Computed values

formula; symmetry; system; method; remark; result
FeAl₂I₈; No. 12; -; r2SCAN+U+rVV10; -; "average Bader volume of Fe 13.4 Å3; average Bader volume of Al 6.8 Å3; average Bader volume of I 49.3 Å3"
Nb₃Mn₂Ru; No. 123; -; r²SCAN; -; "⟨q_Bader⟩(Nb) 0.87 e; ⟨q_Bader⟩(Mn) -0.69 e; ⟨q_Bader⟩(Ru) -1.21 e"
CaHAt₂; No. 2; -; r2SCAN+rVV10; -; "hole effective mass mh* at 4° from [100] 0.99 m₀; hole effective mass at 5° from the b axis 1.2 m₀; effective hole mass along a direction tilted 2° from the normal to the a–b plane 3.7 m₀"
MgZrPtAu; F-43m; 197Au Mössbauer spectrum; r²SCAN; -; electric quadrupole splitting at the gold nucleus 0.00 mm/s
CuTaF₆; No. 12; -; r2SCAN+rVV10; -; energy separation between the two highest valence bands 0.43 eV
BaSrAuGeSi₂; No. 69; -; r²SCAN; -; "Ge 4p electron count per atom (filled states) 3.5; occupied Ge 4p band centre relative to EF -2.82 eV; Si 3p electron count per atom (filled states) 3.4; occupied Si 3p band centre relative to EF -2.85 eV"
BiIn2Se4; P4/nnc; -; r2SCAN+rVV10; -; "hole effective mass in the ab plane 1.2 m₀; hole effective mass along c 5.2 m₀"
ScRuRhGe; No. 216; -; r²SCAN; metallic, and in good metals electrons carry most of the heat; "bulk/shear modulus ratio 1.98; compressional wave velocity 6.03 km/s; transverse speed of sound 3.31 km/s; mean sound velocity vm 3.69 km/s; Debye temperature θD 450 K; amorphous limit of the lattice thermal conductivity 1.2 W m-1 K-1"
PdTe₂O₅; No. 15; -; r2SCAN+rVV10; -; bulk modulus K 46 GPa
IrPdZnIn; No. 216; -; r²SCAN; -; "⟨q_Bader⟩(Ir) -0.98 e; ⟨q_Bader⟩(Pd) -0.40 e; ⟨q_Bader⟩(Zn) 0.55 e; ⟨q_Bader⟩(In) 0.83 e"
La₂SnSb; No. 63; -; r2SCAN+rVV10; -; "⟨q_Bader⟩(La) 1.46 e; ⟨q_Bader⟩(Sn) -1.25 e; ⟨q_Bader⟩(Sb) -1.66 e"
La2CuZn3Al4; P-4m2; -; r²SCAN; -; "Zn 3d electron count per atom (filled states) 9.9; occupied Zn 3d band centre relative to EF -7.52 eV; Al 3p electron count per atom (filled states) 2.7; occupied Al 3p band centre relative to EF -2.64 eV"